* (101) surface of α-cristobalite SiO2 with 4.9 Q³ silanols/nm², band of the Si-O stretch of OH bonded to Si and Zr (one mode per cell) at the reacting site after the step Zr-O-H* + HfCl4 → Zr-O-HfCl3* + HCl (earlier: ZrCl4 binds at O-H and loses Cl as HCl, then H2O replaces the grafted group's Cl with OH, releasing HCl (three times)), 1.6 nm² cell: DFT (PBEsol) (remark: the product may have lower forms) d_avg of the bonds involved in the stretching mode 1.690 Å
* monoclinic HfO2, Rh at an interstitial site (Rh_i), charge +2, spin 1/2, about Ci symmetry, nucleus: Rh with 4 O at 2.00 to 2.01 Å and 2 Hf at 2.57 Å, part of the defect and with the most spin: PBEsol on HSE06 geometries (remark: transition-metal guests' couplings missed their lab check; the orbital term is left out, and may be large) isotropic ¹⁰³Rh hyperfine coupling a -116 MHz, anisotropic ¹⁰³Rh hyperfine constant b (A∥ = a + 2b) -19.2 MHz